- Y3Ga2Sn2 (space group Immm): r2SCAN bulk modulus 73 GPa
- UCaRbI6 (space group P-31c, trigonal): r²SCAN+U nearest neighbours (Ca–I) 3.14 Å, nearest neighbours (U–I) 3.16 Å, nearest neighbours (Rb–I) 3.68 Å
- SrY5In6 (space group Immm): r2SCAN mean Bader basin volume (Sr) 19.7 Å³, mean Bader basin volume (Y) 18.9 Å³, mean Bader basin volume (In) 35.7 Å³
- Fe21Mn2B6 (space group Fm-3m, cubic): r2SCAN plasma frequency 3.03 eV, rms Fermi velocity 2.22 ×10⁵ m/s, resistivity times mean free path 16.1 ×10⁻¹⁶ Ω m², spin polarisation of current 75 %